Calculated properties

| Crystal | System | Theory | Remark | Result |
|---|---|---|---|---|
| AlN(0001) with 3/4 ML NH2 and 1/4 ML NH3 on the top-layer Al atoms | reaction N-H* + Mo(NMe2)4 → N-Mo(NMe2)3* + HNMe2 (Mo(NMe2)4 = tetrakis(dimethylamido)molybdenum), surface cell area 1.00 nm², p = 10 Pa | transition-state theory on r2SCAN+rVV10 | this method missed its lab check on sticking probabilities; a lower path may exist; crowded by its periodic images; its electronic state is in doubt; the polar slab has an unscreened field | E_a(from adsorbed state, 250 °C) in the Arrhenius rate law 1.56 eV; log10 of the first-order pre-exponential factor for reaction of the adsorbed species in s⁻¹ at 250 °C 9.0; log10 of the surface reaction rate constant relative to the adsorbed state, k in s⁻¹, T = 250 °C -6.0; log10 of the fraction of impinging molecules that react at 250 °C -18.0 |
| F_O in amorphous In-Zn oxide (In:Zn = 1:1) | - | r2SCAN | a learned potential made the glass; not checked against measurements; some sites trap no further electrons; some of its traps are shallow in r2SCAN, and may ionise in a larger cell | σ of ε(+1/-1) over sites 0.56 eV |
| pair of neutral Li and Y atoms in vacuum | interaction energy as a fraction of the bare internuclear repulsion, lowest state identified | scalar-relativistic r2SCAN | not checked against measurements | Coulomb screening function at an internuclear distance of 0.8 Å 0.0346; Coulomb screening function at an internuclear distance of 0.9 Å 0.0261; Coulomb screening function at an internuclear distance of 1 Å 0.0195; Coulomb screening function at an internuclear distance of 1.1 Å 0.0144; Coulomb screening function at an internuclear distance of 1.2 Å 0.0105; Coulomb screening function at an internuclear distance of 1.3 Å 0.00765 |
| reaction W((CH3)3CN)2(N(CH3)2)2* → W(CH3C(CH2)(CH3)N)((CH3)3CN)(N(CH3)2)2* + H* on W(110) | - | RPBE//rev-vdW-DF2 | - | forward barrier E_a,fwd, referenced to the adsorbed reactant 0.68 eV; apparent activation barrier, referenced to the gas-phase reactant 0.06 eV |
| Hf-doped 2H-MoS2 monolayer (free-standing) with Hf replacing Mo and a neighbouring adsorbed H atom | - | HSE06 | - | thermodynamically stable charge state with the Fermi level at mid-gap -1 e; highest thermodynamically stable charge state 0.00 e; most negative thermodynamically stable charge -1 e |
| InMe3 adsorbed on Si(100)-(2×1), with one Cl on each dimer atom | non-dissociative adsorption, θ = 0.85 nm⁻² | RPA+rSE@PBEsol//r2SCAN+rVV10 | not checked against measurements; at best metastable, as a reacted form is lower in r2SCAN+rVV10 | E_ad (negative values indicate attraction to the surface) -0.41 eV |
| alpha-quartz silica | Ge_{Si}-N_{O}, charge 0, spin 1/2, about C1 symmetry, nucleus: N with 1 Si at 1.71 Å and 1 Ge at 1.80 Å, part of the defect and with the most spin | r2SCAN on HSE06 geometries | - | ¹⁴N NQCC 5.11 MHz; Voronoi spin population of the atom 0.890 electrons |
| gaseous SbOF2 | name: difluorooxoantimony | ωB97X-D3(BJ) | - | zero point energy (ZPE) 0.156 eV |
| one Ta atom on defect-free freestanding single-layer 1T-SnS2 | saddle-point geometry for through-sheet diffusion | r2SCAN+rVV10 | - | vertical distance from the sheet midplane 0.87 Å; Bader effective charge of Ta, positive for electron loss 1.80 e; shortest tantalum–sulfur distance 2.26 Å; shortest tantalum–tin distance 2.74 Å; distortion energy of the sheet 7.28 eV |
| ZnO (zinc oxide) | Mg_{Zn}-V_{Zn}, charge +1, spin 3/2, about Cs symmetry, nucleus: Zn with 4 O at 1.94 to 2.00 Å, 2.0 Å from the atom with the most spin, mean of 2 alike, the higher in isotropic coupling's size of 2 such | r2SCAN on HSE06 geometries | - | quadrupole coupling constant of ⁶⁷Zn 12.8 MHz; Voronoi spin population of the atom 0.013 electrons |
| atomic H adsorbed on Ru(0001) | - | rev-vdW-DF2 | - | minimum adsorbate–surface H–Ru distance 1.90 Å |
| the reaction Mo(PF3)6(g) + 12 (CH3)3CNH2(g) → Mo(s) + 12 CH3C(CH2)CH3(g) + 6 N2(g) + 6 PH3(g) + 18 HF(g) | - | optB88-vdW//rev-vdW-DF2 | this method missed its lab check, putting depositions too far uphill | ZPE-uncorrected reaction energy (electronic energies only) 29.69 eV; Gibbs reaction energy at 200 °C, all gases at 1 bar each 4.58 eV; Gibbs reaction energy at 300 °C, all gases at 1 bar each 0.11 eV; Gibbs reaction energy at 400 °C, all gases at 1 bar each -4.36 eV |